Formula  System  Functional  Remark  Result
amorphous GeSe2  reaction Ge-Se + HF → Ge-F + H-Se of one molecule with one Ge-Se bond, at one 2.44 Å bond picked for a low transition state, with the attacked Ge bonded to 2 Se, and the leaving Se to 2 Ge at an angle of 94° to the bond  r2SCAN+rVV10  a learned potential made the glass; the attacked bond doesn't fully break  ZPE(TS) − ZPE(free gas) − ZPE(empty glass) -0.07 eV; zero-point vibrational energy correction to the reaction energy (isolated molecule and bare glass as reactants) -0.01 eV
amorphous In-Ga-O with In:Ga = 2:1  O atom (neighbours Ga at 1.93 Å (which has 5 O), In at 2.12 Å (6 O), In at 2.23 Å (6 O), In at 2.26 Å (6 O)), non-defective cell, melt-quench realization 3, spectrum broadened by 1 eV, photon energies calibrated using the experimental ZnO peak  LAK with a full core hole on r2SCAN geometries  such values missed their lab check; a learned potential made the glass  leading-edge position of the O K-edge XAS at σ_abs = 0.25 Mb 531.98 eV; E_centroid (O K-edge XAS, 528–548 eV) 538.38 eV; O K-edge XANES peak energy (peak 1 of 3) 534.6 eV; O K-edge absorption peak energy (2nd of 3 peaks) 536.3 eV; energy of the 3rd of 3 absorption maxima at the oxygen K edge 538.8 eV
isolated W adatom on strained Mo(110) (in-plane ε_xx = ε_yy = −3%)  -  transition-state theory on RPBE with r2SCAN+rVV10's prefactor  not checked against measurements  per-path rate constant for hopping in the lowest-barrier direction at 25 °C 8.7 s⁻¹; per-path rate constant for hopping in the lowest-barrier direction at 100 °C 1600 s⁻¹; per-path rate constant for hopping in the lowest-barrier direction at 250 °C 620000 s⁻¹; per-path rate constant for hopping in the lowest-barrier direction at 400 °C 1.7e+07 s⁻¹
bare Ru(0001)  band of the bend of CH bonded to two C and Ru (the 6th highest in wavenumber of 6 such; 3 modes per cell) at the reacting site before the step C5H5* → C5H4* + H* (earlier: Cp is adsorbed alone), 1.0 nm² cell  PBEsol  not checked against measurements  integrated IR absorption intensity per cell, polarised along the surface normal 14 km/mol